DFT results

PET-OMat-S (machine-learned potential) predicts that NdRu2CP in Cmcm has a Debye temperature Θ_D from the average sound velocity of 406.5 K.
DFT-r2SCAN gives HfSi2 in P2_1/m a Debye temperature Θ_D from the average sound velocity of 456.3 K.
MACE-MPA-0 (machine-learned potential) predicts that Ru3PtCu2Al2 in Fmmm has a Debye temperature Θ_D from the average sound velocity of 423.6 K.
PET-OMAD-S (machine-learned potential) predicts that Li2PbS2Se in Cmc2_1 has a Debye temperature Θ_D from the average sound velocity of 197.8 K.
DFT-HSE06 gives K4Pd2Te3Se in Cm a Debye temperature Θ_D from the average sound velocity of 142.1 K.
DFT-PBEsol predicts that Ti5CuNi2 in I4/mmm has a Debye temperature Θ_D from the average sound velocity of 293.2 K.
PET-OMat-S (machine-learned potential) gives NiAgRuCu2Al5 in Cm a Debye temperature Θ_D from the average sound velocity of 390.8 K.
DFT-PBEsol gives Ca3SiN3 in R-3 a Debye temperature Θ_D from the average sound velocity of 595.2 K.
PET-OMat-S (machine-learned potential) gives Pb3Si3C4Ge2 in Cm a Debye temperature Θ_D from the average sound velocity of 257.3 K.
PET-OMat-S (machine-learned potential) gives NiPd3Pt4Sn4 in Cm a Debye temperature Θ_D from the average sound velocity of 222.9 K.
DFT-PBEsol predicts that Rb2Na2Cu2SbP in Pm has a Debye temperature Θ_D from the average sound velocity of 180.2 K.
DFT-r2SCAN gives CsRb3F8 in Immm a Debye temperature Θ_D from the average sound velocity of 221.9 K.
DFT-PBEsol predicts that VCr3Al5 in Imm2 has a Debye temperature Θ_D from the average sound velocity of 547.6 K.
PET-OMAD-S (machine-learned potential) gives Cd4Zn2S3Te3 in Cm a Debye temperature Θ_D from the average sound velocity of 193.5 K.
DFT-PBEsol gives Ca2MnO3 in Immm a Debye temperature Θ_D from the average sound velocity of 564.6 K.
DFT-r2SCAN gives YbPt3 in Pm-3m (remark: doubtful) a Debye temperature Θ_D from the average sound velocity of 249.8 K.
PET-OMat-S (machine-learned potential) predicts that HfVMnSi2 in C2/m has a Debye temperature Θ_D from the average sound velocity of 453.3 K.
DFT-PBEsol predicts that KNaGe2As2 in P3m1 has a Debye temperature Θ_D from the average sound velocity of 270.2 K.
DFT (LDA) gives MgCd2ZnS3Te in Pm a Debye temperature Θ_D from the average sound velocity of 218.6 K.
PET-OMat-S (machine-learned potential) gives Ta4NiPt in I422 a Debye temperature Θ_D from the average sound velocity of 303.6 K.
DFT-PBEsol gives PtAu5Cu6 in Immm a Debye temperature Θ_D from the average sound velocity of 270.5 K.
DFT-r2SCAN gives Al5As4Sb in Imm2 a Debye temperature Θ_D from the average sound velocity of 379.4 K.
SevenNet-l3i5 (machine-learned potential) predicts that Sr4Nb3SbO14 in Cm has a Debye temperature Θ_D from the average sound velocity of 438.7 K.
DFT-PBEsol predicts that PbCdSnS3 in P3m1 has a Debye temperature Θ_D from the average sound velocity of 238.4 K.